When a Ga vacancy near the HfO2/GaAs(110) interface (GaAs side of interface 2, 5.0 Å in, lower GaAs (110) face against HfO2, 4 As first neighbours) is calculated with DFT-HSE06 (remark: one site in one model; this method missed its lab check), the one third of the trace of the 75As hyperfine tensor A, atom with the most spin, charge state -2 is 288.8 MHz.